With r2SCAN, we obtain for a (1 3 1) slab of yttrium zirconium nitride (Y2ZrN3) [C2/m] a surface energy of 1.3 J/m2.

Calculations on Ba2OTe(001) on top of CaGe2O5(10-1) with r²SCAN+rVV10 yield a work of separation of 0.707 J/m², a shortest distance across of 2.58 Å and an interface dipole of 0.141 eV.

With r²SCAN+rVV10, we obtain for Pnnm PtGe2(010) on P-3m1 La2O2Se(0001) (remark: this method failed a lab check: work of separation) a work of separation of 0.898 J/m².

Calculations on GaP(110) on top of RbNdO2(10-14) with r²SCAN+rVV10 yield a work of separation of 0.646 J/m², a shortest distance across of 1.85 Å and an interface dipole of 2.09 eV.

With r²SCAN with HSE06 band edges, we obtain for GdSi on InP(001) (remark: this method failed a lab check: a barrier's change between two contacts on one III–V crystal; this method failed a lab check: a barrier's change between two nitrides or other such compounds on Si or Ge; 4f levels left out) an electron barrier of -0.0408 eV and a hole barrier of 1.38 eV.

With r²SCAN+rVV10, we obtain for Au(110) on top of LiTa3O8(110) (remark: this method failed a lab check: work of separation) a work of separation of 0.479 J/m².

Calculations on BeAl2O4(101) grown on Sr2Sn(100) with r²SCAN+rVV10 with HSE06 band edges yield a valence offset (film less substrate) of -5.06 eV and a conduction offset (film less substrate) of 2.82 eV.

With r²SCAN+rVV10, we obtain for Sn(110) on top of TaN(11-20) [P-62m], coincidence cell 3 a shortest distance across of 2.16 Å.

With r²SCAN+rVV10 with HSE06 band edges, we obtain for the Ti3Al(0001)/BaMg2Sb2(0001) contact (remark: this method failed a lab check: a barrier's change between two metals on one substrate) an electron barrier of 0.174 eV and a hole barrier of 0.992 eV.

Calculations on the Ba0.5Sr0.5TiO3/Ba0.5Ca0.5TiO3 heterojunction (substrate: Ba0.5Ca0.5TiO3(001)) with a dielectric-dependent hybrid with spin–orbit coupling (remark: this method failed a lab check: barrier for electrons) yield an electron barrier from the first layer into the second of 0.0194 eV.

Calculations on the CdS0.25Se0.4375Te0.3125/In0.75Al0.25As0.75Sb0.25 heterojunction (substrate: GaSb(110)) with HSE06 with spin–orbit coupling (remark: this method failed a lab check: barrier for electrons) yield an electron barrier from the first layer into the second of -0.0429 eV.

Calculations on P-6m2 NbN(10-10) on Amm2 KNbO3(100) with r²SCAN+rVV10 (remark: this method failed a lab check: work of separation) yield a work of separation of 0.761 J/m².

Calculations on TiN(001) on a SrHfO3(001) substrate with r²SCAN+rVV10 yield a spacing of 2.07 Å.

With r²SCAN+rVV10, we obtain for TiO2(110) [P42/mnm] on top of GaSb(110) a work of separation of 0.292 J/m², a shortest distance across of 1.89 Å and an interface dipole of 1.06 eV.

With r²SCAN+rVV10, we obtain for R-3m Ba3Nb2O8(01-12) on Pbam PbZrO3(100) a work of separation of 1.05 J/m², a shortest distance across of 2.07 Å and an interface dipole of 0.368 eV.

Calculations on SbY deposited on Al2O3 with r²SCAN with HSE06 band edges (remark: a learned potential made the glass; doubtful) yield a hole barrier of 4.88 eV.

Calculations on Sr4OS3 [Pmn21] with r2SCAN yield a magnetic moment of 0.0 μB/atom.

Calculations on Sn(100) on top of Ir(110), coincidence cell 4 with r²SCAN+rVV10 yield a work of separation of 3.85 J/m², a shortest distance across of 2.63 Å and a contact potential of -1.03 eV.

With r²SCAN+rVV10, we obtain for P-421c Pd4Se(001) on Fd-3m Si(100) a shortest distance across of 2.33 Å and an interface dipole of 0.134 eV.

Calculations on Au(100) on top of SrAs(10-10), coincidence cell 2 with r²SCAN+rVV10 (remark: this method failed a lab check: work of separation) yield a work of separation of 1.76 J/m².

Calculations on monolayer Mo0.5W0.5S2 stacked on monolayer SnSb2Te4 with r²SCAN+rVV10 with HSE06 band edges (remark: this method failed a lab check: barrier for holes) yield a hole barrier from the lower sheet into the upper of 1.00 eV.

With HSE06 with spin–orbit coupling, we obtain for the In0.375Al0.1875Ga0.4375As/GaAs0.125Sb0.875 heterojunction (substrate: InP(001)) an electron barrier from the first layer into the second of 0.543 eV, a hole barrier from the first layer into the second of -0.810 eV, a calculated first layer's gap of 0.926 eV and a calculated second layer's gap of 0.659 eV.

With r²SCAN+rVV10, we obtain for TbTe(100) on top of ZnSnAs2(100) a shortest distance across of 2.99 Å and an interface dipole of -0.731 eV.

With r²SCAN+rVV10 with HSE06 band edges, we obtain for Li2Te(110) grown on CdTe(110) a valence offset (film less substrate) of -0.408 eV and a conduction offset (film less substrate) of 1.22 eV.